DFT results

tetrahydroxydiboron (H$_4$B$_2$O$_4$) [P2$_1$/c] by B3LYP (remark: it relaxed far from the starting structure) → calculated minimum direct band gap 7.01 eV
Tl3AsSe3 [R3m], on the r2SCAN+rVV10 structure by QSGW → calculated minimum direct band gap 1.60 eV [experiment: band gap = 1.3 eV]
Cd2SnO4 [Pbam] by PBE0 → calculated minimum direct band gap 2.80 eV
Ba$_2$GdInTe$_5$ [Cmc2$_1$] by r2SCAN0 → calculated minimum direct band gap 2.34 eV